* Co_Zr point defect in suspended monolayer 1T-ZrS₂: DFT-HSE06 (remark: a hybrid suits the metal reservoir poorly; not checked against measurements) formation energy when neutral (from hcp Co and hcp Zr) 5.42 eV
* OH on S's site in free-standing monolayer MoSSe (Janus 2H): rev-vdW-DF2 (remark: a carrier spreads over the cell; not checked against measurements) formation energy when neutral (from O2 gas, H2 gas and α-S) -0.27 eV
* substitutional La on the Mo site in freestanding 2H-MoTe₂ monolayer: rev-vdW-DF2 (remark: not checked against measurements) formation energy when neutral (from double-hcp La and bcc Mo) 0.18 eV
* Ga on In's site beside a vacancy of Se in free-standing monolayer InSe: r2SCAN+rVV10 (remark: not checked against measurements) formation energy when neutral (from solid Ga, solid In and solid Se) 2.69 eV
* Nb_Pt point defect in suspended monolayer 1T-PtS₂: DFT-HSE06 (remark: a hybrid suits the metal reservoir poorly; a lower bound, as the guest's own compounds aren't counted; not checked against measurements) neutral defect formation energy (Pt-rich, Nb from bcc Nb) -1.06 eV, neutral defect formation energy (S-rich, Nb from bcc Nb) -2.50 eV
* free-standing single layer of 1T-HfSe₂ with one adsorbed indium atom: DFT-HSE06 (remark: depends on the cell's size; not checked against measurements) neutral-state formation energy with the In chemical potential set to elemental solid In 0.47 eV
* aluminum atom replacing molybdenum next to a missing sulfur atom in a free-standing 2H-MoS₂ monolayer: rev-vdW-DF2 (remark: a lower bound, as the guest's own compounds aren't counted; not checked against measurements) E_f (q = 0, Mo-rich, μ_Al = μ(fcc Al)) 3.38 eV, E_f (q = 0, S-rich, μ_Al = μ(fcc Al)) 2.04 eV
* Mo_W in free-standing monolayer 2H-WS₂ under 2% biaxial tensile strain: r2SCAN+rVV10 (remark: not checked against measurements) formation energy for q = 0, chemical potentials from bcc Mo and bcc W -0.26 eV
* Cl on Se's site beside a vacancy of Se across the layer in free-standing monolayer 2H-MoSe2: rev-vdW-DF2 (remark: not checked against measurements) formation energy for charge state q = 0, with μ_Se from solid Se and the other species referenced to Cl₂ gas 2.77 eV
* Pb atom occupying the N lattice site of a freestanding h-BN single layer: r2SCAN+rVV10 (remark: depends on the cell's size; a lower bound, as the guest's own compounds aren't counted; not checked against measurements) E_f (q = 0, B-rich, μ_Pb = μ(fcc Pb)) 6.19 eV, E_f (q = 0, N-rich, μ_Pb = μ(fcc Pb)) 8.87 eV
* Nb_Sn point defect in suspended monolayer 1T-SnS₂: r2SCAN+rVV10 (remark: a lower bound, as the guest's own compounds aren't counted; not checked against measurements) neutral defect formation energy (Sn-rich, Nb from bcc Nb) -1.15 eV, neutral defect formation energy (S-rich, Nb from bcc Nb) -2.53 eV
* Au_ad on free-standing ML TiS₃: DFT-HSE06 (remark: depends on the cell's size; not checked against measurements) E_f(q = 0), μ_Au = μ(fcc Au) 1.97 eV
* substitutional Zr on the Se site in freestanding 2H-WSe₂ monolayer: r2SCAN+rVV10 (remark: a lower bound, as the guest's own compounds aren't counted; not checked against measurements) W-rich formation energy for charge state q = 0, with zirconium supplied from its hcp metal 1.71 eV, Se-rich formation energy for charge state q = 0, with zirconium supplied from its hcp metal 2.52 eV